DFT results

- BaHfSe2S (P4/mmm): r2SCAN+rVV10 average atomic basin volume of barium from Bader analysis 28.5 Å³, average atomic basin volume of hafnium from Bader analysis 12.3 Å³, average atomic basin volume of selenium from Bader analysis 32.5 Å³, average atomic basin volume of sulfur from Bader analysis 28.9 Å³
- Sn2PtLa2 (C2/m): r²SCAN average atomic basin volume of lanthanum from Bader analysis 24.3 Å³, average atomic basin volume of platinum from Bader analysis 28.3 Å³, average atomic basin volume of tin from Bader analysis 30.3 Å³
- AlGa12Zn3 (P-1): r²SCAN average atomic basin volume of zinc from Bader analysis 15.9 Å³, average atomic basin volume of gallium from Bader analysis 18.2 Å³, average atomic basin volume of aluminum from Bader analysis 13.9 Å³
- ordered EuCd0.5Zn0.5 (P4/mmm): r²SCAN average atomic basin volume of europium from Bader analysis 23.1 Å³, average atomic basin volume of cadmium from Bader analysis 34.6 Å³, average atomic basin volume of zinc from Bader analysis 30.0 Å³
- BaAu4Sn (Cmcm): r²SCAN average atomic basin volume of barium from Bader analysis 26.8 Å³, average atomic basin volume of gold from Bader analysis 27.0 Å³, average atomic basin volume of tin from Bader analysis 18.1 Å³
- RhPd3B2 (Pm): r²SCAN average atomic basin volume of rhodium from Bader analysis 15.6 Å³, average atomic basin volume of palladium from Bader analysis 15.5 Å³, average atomic basin volume of boron from Bader analysis 6.4 Å³
- Ir3TaLa2Si4 (P-4m2): r²SCAN average atomic basin volume of lanthanum from Bader analysis 19.8 Å³, average atomic basin volume of tantalum from Bader analysis 16.0 Å³, average atomic basin volume of iridium from Bader analysis 24.1 Å³, average atomic basin volume of silicon from Bader analysis 13.8 Å³
- RbAlMo2O8 (P-3m1): r²SCAN average atomic basin volume of rubidium from Bader analysis 25.3 Å³, average atomic basin volume of aluminum from Bader analysis 3.2 Å³, average atomic basin volume of molybdenum from Bader analysis 11.5 Å³, average atomic basin volume of oxygen from Bader analysis 17.6 Å³